Simulation summary

| formula | symmetry | system | theory | result |
|---|---|---|---|---|
| Ge4O4Se5SiTe | C222_1 | - | DFT-r2SCAN | crystallographic density D_x 3.42 g/cc; ΔE vs. competing phases 63 meV/atom; atomisation energy per atom 4.17 eV atom⁻¹ |
| AgBeLiSiTe4 | I-4 | bands: hse06, direction: fastest, kelvin: 300, field: 100, length: 50 | ensemble Monte Carlo (on r2SCAN's valleys corrected by HSE06) | maximum of the electron velocity–field curve 0.64 10⁷ cm/s; field E at which electron v_d reaches 90% of v_max 63 kV/cm; drop in electron drift velocity from its peak to its value at twice the peak field 15 %; electron v_d (100 kV/cm) 0.64 10⁷ cm/s; electron ⟨E⟩ at 100 kV/cm 0.112 eV; electron v_avg from x = 0 to 50 nm under an applied field of 100 kV/cm 0.68 10⁷ cm/s |